Calculated properties

| crystal | space group | case | functional | remark | result |
|---|---|---|---|---|---|
| amorphous SiO2 with 4.1 OH per nm² | - | band of the Si-O stretch of OH bonded to Si (mixed with the bend of OH bonded to Si; Si-O stretch of O bonded to Hf and Si; the higher in wavenumber of 2 such; 2 modes per cell) at the reacting site before the step O-H* + (O)2Hf(C5H5)(NMe2)* → (O)3Hf(C5H5)* + HNMe2 (earlier: HfCp(NMe2)3 binds at O-H and loses NMe2 as HNMe2, then the grafted group loses NMe2 as HNMe2 to another O-H), 1.5 nm² cell | DFT (PBEsol) | one small patch, and a learned potential made the glass | mean length of the stretching bonds 1.610 Å |
| ferroelectric orthorhombic HfO2 | - | Sc_Hf-Mg_Hf complex, charge-state-specific ground-state geometry | hybrid DFT (HSE06) | the pair may not be bound; not checked against measurements | lowest principal value of the elastic dipole (positive if it expands the crystal) (charge -3, Fermi level at the valence band top) 0.3 eV; middle principal value of the elastic dipole (positive if it expands the crystal) (charge -3, Fermi level at the valence band top) 8.4 eV; highest principal value of the elastic dipole (positive if it expands the crystal) (charge -3, Fermi level at the valence band top) 10.4 eV |
| a Ge dangling bond (backed by two Ge and one O) near the interface of GeO2 on Ge(001) | - | 0.9 Å into the Ge from interface 1, total charge 0, reaction: Ge-H + NH3 → Ge-NH2 + H2 | r2SCAN + transition-state theory with a kT/h prefactor | one path at one site in one model; the bonds that change differ from those named; an end point may not be fully relaxed; may include a change elsewhere in the stack; more than one step, with one saddle converged; not checked against measurements | log10 of the zero-point-corrected reverse rate per second (at 125 °C) -11.2; log10 of the zero-point-corrected reverse rate per second (at 400 °C) -1.1 |
| amorphous In-Ga-Zn oxide (In:Ga:Zn = 1:4:1) | - | Ga atom (bonded to 6 O; 3.47 Å from the defect) at interstitial H (charge +1; as a hydroxyl; nearest metals Ga at 2.3 Å, In at 2.8 Å, Ga at 3.0 Å, Zn at 3.1 Å and Ga at 3.2 Å) | HSE06 on r2SCAN geometries | such values missed their lab check; a learned potential made the glass; includes a lasting rearrangement of the glass; the sign means little, as η is near 1 | quadrupole coupling C_Q of ⁷¹Ga -18.3 MHz |
| SiHCl2 adsorbed on Si-terminated PtSi(011) (b < a < c) precovered with 15.8 Si nm⁻² | - | lateral cell area: 1.58 nm² | rev-vdW-DF2 | this method missed its lab check on clean surfaces; the surface itself rearranges; the layer rearranges into a higher form than its reference, and a lower one may exist; the search may have missed a lower arrangement of the layer | formation energy (against HCl(g), SiH4(g) and H2(g)) -2.49 eV; change in adsorption energy from the clean surface (positive if weaker) 0.14 eV |
| a-In-Zn-O (cation ratio In:Zn = 2:1) | - | O atom (bonded to 2 In and 2 Zn; 3.35 Å from the defect) at an O vacancy (charge +2; the missing O was bonded to 3 In and 1 Zn; nearest metals In at 2.0 Å, Zn at 2.4 Å, In at 2.5 Å, In at 2.6 Å and Zn at 3.2 Å) | LAK on r2SCAN geometries | such values missed their lab check; a learned potential made the glass | quadrupole coupling C_Q of ¹⁷O 2.36 MHz |
| transition state for conversion of W(OH)F5 and H2O into W(OH)2F4 and HF by homogeneous vapor-phase protonolysis | - | reaction path with spin multiplicity 1 | ωB97X-D3(BJ) | - | magnitude of the imaginary frequency 400 cm-1; total Hirshfeld charge on the first reactant's atoms -0.08 e |
| [Cd(C2H7NO)(OH)(H2O)4]⁺ dissolved in water | - | octahedral, singlet, ligand bound by 1 amine N, protonated at alcohol O; ligand, in any protonation state: ethanolamine | ωB97M-V/SMD//B3LYP-D4 with no outer waters | - | HOMO energy -9.807 eV; LUMO energy (may be a diffuse state) 0.445 eV; continuum solvation energy -348.7 kJ/mol; dipole moment (about the center of mass) 12.37 D |
| thermal ALD of Rh on Rh(100) from Rh(acetylacetonate)(CO)2, followed by H2 | - | doses: 10 Pa for 2 s then 100 Pa for 10 s, with 5 s purges, acac: acetylacetonate | a mean-field microkinetic model on r2SCAN+rVV10//rev-vdW-DF2 (worse than guessing on published processes) | this model missed its lab check; the model has no sink for the precursor's carbon, so any that stays limits growth; no sign that the precursor is stable; saturation is unsure, as dense layers rebuild the surface | highest temperature of the ALD window (scanned from 50 to 400 °C) 400 °C |
| Ar at the fcc Cu Σ13 (320)[001] symmetric tilt boundary | - | preferred segregation site, areal solute density 1/0.69 nm⁻² | DFT (r2SCAN) | - | shortest Ar-Cu distance from the solute 2.70 Å; Bader charge of the Ar solute -0.12 e; Voronoi volume of the Ar solute 16.3 Å³ |
| a single Au adatom at an A step (with a square microfacet) of Zr(0001) | - | - | transition-state theory on PBEsol | the same calculation in r2SCAN+rVV10 missed its lab check on barriers | rate per path of descending the step by a hop (25 °C) 790 s⁻¹; rate per path of descending the step by a hop (100 °C) 58000 s⁻¹; rate per path of descending the step by a hop (250 °C) 7.7e+06 s⁻¹; rate per path of descending the step by a hop (400 °C) 1.2e+08 s⁻¹ |
| reaction SiH2I2* → SiHI2* + H* on Si-terminated NbSi2(10-12) precovered with 7.8 CH3O per nm² | - | lateral cell area: 1.53 nm² | harmonic transition-state theory on optB88-vdW//rev-vdW-DF2 | the same calculation in rev-vdW-DF2 missed its lab check on clean surfaces' barriers; the surface itself rearranges; it may split as it lands; the barrier may be too high, as the path starts above the reactants' lowest state; the layer rearranges into a higher form than its reference, and a lower one may exist; the barrier may be too low, as DFT didn't follow the whole path | log10 of the forward rate constant in s⁻¹ (200 °C) -1.5; log10 of the forward rate constant in s⁻¹ (300 °C) 1.0; log10 of the forward rate constant in s⁻¹ (400 °C) 2.8 |
| hydrogenated amorphous silicon, with 10% H (modelled as H12Si108) | - | reaction Si-Si + H2S → Si-SH + H-Si of one molecule with one Si-Si bond, at one 2.35 Å bond picked for a low transition state, with the attacked Si bonded to 4 Si, and the leaving Si to 4 Si at angles of 99°, 104° and 119° to the bond | r2SCAN on r2SCAN+rVV10 geometries | the same calculation in r2SCAN+rVV10 missed its lab check on reaction energies; a learned potential made the glass; other bonds change too; some cells of the glass have a lower form | reaction energy (from the free gas and the empty glass, negative if favourable) 0.10 eV |
| beta-Si3N4 | No. 176 | Hg_Si defect, charge -1, spin 1/2, about Cs symmetry, nucleus: N with 3 Si at 1.73 to 1.74 Å, 2.58 Å from the atom with the most spin | hybrid DFT (HSE06) | - | isotropic ¹⁴N hyperfine coupling a 9.48 MHz; axial ¹⁴N hyperfine coupling b (A∥ = a + 2b) 4.36 MHz; quadrupole coupling eQVzz/h of ¹⁴N -1.89 MHz; field-gradient asymmetry η 0.16; net spin on the atom (in its Voronoi cell) 0.077 electrons; net s spin on the atom (in its PAW sphere) 0.004 electrons |
| (2×1)-reconstructed Ge(100) surface with each dimer atom capped by one H | - | O atom (bonded to 2 Ge of the surface) of reacted RuO4 (split into GeHO3Ru (with GeH from the slab, on Ge) and O (on Ge)), adsorbate coverage of 0.78 per nm² | r2SCAN on r2SCAN+rVV10 geometries | other products may be lower | Bader charge of O (ground state) -1.27 e; Bader charge of O (with the core hole, counting its charge) -0.80 e; adsorbate's gain of Bader electrons with the core hole (which overstates the charge transfer) 0.56 |
| zinc-blende GaAs | No. 216 | O_As-O_As complex, charge +2, C2v symmetry, local vibrational mode: the highest of 6, shared by the defect's O and O | DFT (r2SCAN) | - | isotope shift of the harmonic wavenumber (¹⁸O in place of ¹⁶O at both of the defect's O) -23.6 cm-1 |
| adsorbate-free Pt(111) | - | Ti atom (in C6H18N3Ti; bonded to 3 N, and to 3 Pt of the surface) of the adsorbed product of the step Ti(NMe2)4 → Ti(NMe2)3* + NMe2*, adsorbate coverage of 0.94 per nm² | r2SCAN ΔSCF on r2SCAN+rVV10 geometries | not checked against measurements; the program warned about the relaxation's electronic state; the product may have lower forms; less sure for a transition metal in a compound | core-level Ti 2p3/2 binding-energy shift (relative to Ti bonded to 4 N in gaseous Ti(NMe2)4, after adding the adsorbate-free surface's work function) 0.23 eV; initial-state part of the Ti 2p3/2 shift (relative to Ti bonded to 4 N in gaseous Ti(NMe2)4, after adding the adsorbate-free surface's work function) 2.94 eV; final-state (screening) part of the Ti 2p3/2 shift (relative to Ti bonded to 4 N in gaseous Ti(NMe2)4, after adding the adsorbate-free surface's work function) -2.71 eV |
| hexagonal Ti3SiC2 | No. 194 | Ge_i defect | RPBE on r2SCAN geometries | not checked against measurements; it pushes an atom of Si off its site | solution energy (against bulk Ge) 1.07 eV |
| H(ads) on CoSi2(111) (Si termination, N precoverage 5.4 nm⁻²) | - | lateral cell area: 1.12 nm² | RPBE//rev-vdW-DF2 | the same calculation in rev-vdW-DF2 missed its lab check on clean surfaces; the surface itself rearranges; the layer rearranges into a lower form than its reference; may include a further rebuilding of the surface; the layer is metastable | formation energy (against H2(g)) -0.12 eV; change in adsorption energy from the clean surface (positive if weaker) 0.15 eV |
| diamond cubic Si | Fd-3m | Au on Si's site next to N on Si's site, net spin 1 μB at charge +1 and 2 μB at charge 0 | r2SCAN + one-dimensional multiphonon theory with HSE06 coupling | the spin is unsure; the carrier changes its orbital on the way; from an extrapolated curve; such values missed their lab check badly, and real capture can be far faster | direct multiphonon capture cross-section at 300 K (hole capture at charge 0) 9.6e-15 cm² |
| gas-phase dissociation PMe2(NEtMe) → PMe(NEtMe) + CH3 | - | - | CCSD(T)//ωB97X-D3(BJ) | not checked against measurements | bond dissociation energy at 0 K 2.95 eV |
| PF3 on Al/Rh-terminated RhAl(110) with 4.0 preadsorbed Al(CH3) per nm² | - | lateral cell area: 1.01 nm² | RPBE//rev-vdW-DF2 | the same calculation in rev-vdW-DF2 missed its lab check on clean surfaces | adsorption energy (negative if bound) -0.97 eV; change in adsorption energy from the clean surface (positive if weaker) 0.22 eV |
| amorphous In-Ga-Zn oxide (In:Ga:Zn = 3:2:1) | - | O atom (bonded to 3 In and 1 Zn; 2.98 Å from the defect) at an O vacancy (charge +2; the missing O was bonded to 1 In and 2 Ga; nearest metals Ga at 1.7 Å, In at 2.3 Å, Ga at 2.9 Å, Ga at 3.0 Å and In at 3.5 Å) | DFT (r2SCAN) | not checked against measurements; a learned potential made the glass; without the cell's charged background, about 0.2 eV higher per unit of positive charge; with the core hole its sign may differ | initial-state O 1s binding-energy shift (relative to its element's mean in the defect-free film) 0.79 eV; initial-state O 1s binding-energy shift (relative to the same atom without the defect) 0.21 eV |
| the aqueous equilibrium [Zr(C5H7O2)(OH)(H2O)4]²⁺ + C5H8O2 ⇌ [Zr(C5H7O2)2(H2O)4]²⁺ + H2O | - | ligand, in any protonation state: acetylacetonate | r2SCAN-D4/SMD//B3LYP-D4 with 12 explicit outer waters | not checked against measurements, and ωB97M-V/SMD's mean absolute error on binding constants is 2.5 log units | log10 of the equilibrium constant at 25 °C 8.8 |